Calculated properties

## Zr atom adsorbed on free-standing graphene containing a divacancy with 4 N-for-C substitutions around its edge, at the highest point of the minimum-energy path through the sheet
r2SCAN+rVV10 results
distance from the sheet's mid-plane: 0.22 Å
Bader charge of Zr: 2.00 e
shortest Zr-N distance: 2.01 Å
shortest Zr-C distance: 2.46 Å
deformation energy of the sheet: 1.60 eV

## amorphous SiO2, one Ne atom, at one cell's bottleneck, in a ring of 9 Si and 9 O atoms, centred 2.62 Å from the nearest atom of the undisturbed glass, closest contact Ne to O 2.69 Å
r2SCAN on r2SCAN+rVV10 geometries results
remark: not checked against measurements; a learned potential made the glass
barrier to permeation (highest point of the easiest path through the glass, relative to the free gas): 0.03 eV
barrier to diffusion (highest point of the easiest path through the glass, relative to the lowest site): 0.08 eV

## amorphous Al₂O₃ substrate (OH density 7.2/nm²) after the Ru(EtCp)2 precursor chemisorbs on O-H* and loses one ligand as EtCpH to leave O-Ru(EtCp)*, reaction Ru(EtCp)* + H2 → RuH(EtCp)* + H* (with that H on an atom that held the fragment), surface cell area 1.11 nm², p = 10 Pa
transition-state theory on ωB97M-V//r2SCAN+rVV10 results
remark: not checked against measurements; one patch of a glass that a learned potential made; the adsorbed molecule has a nearly broken bond; the product can fall back, so it assumes a further step that takes 1 s; the slab has a lower form
log10 of the net rate per site in s⁻¹, ignoring competing reactions (150 °C): -13.2
log10 of the net rate per site in s⁻¹, ignoring competing reactions (250 °C): -12.7
log10 of the net rate per site in s⁻¹, ignoring competing reactions (350 °C): -12.4
log10 of the net rate per site in s⁻¹, ignoring competing reactions (450 °C): -12.1

## clean Ir(111), surface Ir atom (bonded to 9 Ir, and to N of the adsorbate; 0.2 Å above the adsorbate-free surface's top heavy atom; one of 2 alike) beside intact adsorbed Ta(NMe2)5, adsorbed at an areal density of 0.98/nm²
r2SCAN+rVV10 results
remark: partly dissociated, with a bond stretched by over 18%
shortest bond length Ir-Ir: 2.71 Å
longest bond length Ir-Ir: 2.83 Å
bond length Ir-N (to the adsorbate): 2.18 Å

## gas-phase dissociative ionization e⁻ + MoO2(OMe)2 → MoO(OMe)2 + O⁺ + 2 e⁻
r2SCAN-D4//ωB97X-D3(BJ) results
remark: not checked against measurements; a ground state's spin is unsure
thermochemical threshold energy at 0 K: 20.74 eV

## H₂O adsorbed on the Cu(111) surface
detailed balance with unit sticking on optB88-vdW//rev-vdW-DF2 results
remark: the same calculation in rev-vdW-DF2 missed its lab check on binding energies
log10 of the desorption rate constant in s⁻¹ (200 °C): 11.5
log10 of the desorption rate constant in s⁻¹ (300 °C): 11.9
log10 of the desorption rate constant in s⁻¹ (400 °C): 12.2

## am-Ga₂O₃, O atom (bonded to 3 Ga; 3.39 Å from the defect) at an O vacancy (charge +2; the missing O was bonded to 3 Ga; nearest metals Ga at 2.1 Å, Ga at 2.4 Å, Ga at 3.0 Å, Ga at 3.2 Å and Ga at 3.5 Å)
r2SCAN results
remark: such values missed their lab check; a learned potential made the glass; the structure isn't a minimum in HSE06; includes a lasting rearrangement of the glass
quadrupole coupling C_Q of ¹⁷O: 6.59 MHz
field-gradient asymmetry η: 0.23

## (110)_bcc//(111)_fcc W/Rh interphase boundary, written bottom/top, 5:6 surface unit cells matched, mismatch strain up to 1.9%, each crystal twisted by 19° from the previous one (close-packed rows)
r2SCAN results
remark: an idealized interface; a lower structure may exist
net Bader charge per area of the lower W: 4.4 e/nm²
net Bader charge per area of the upper Rh: -4.4 e/nm²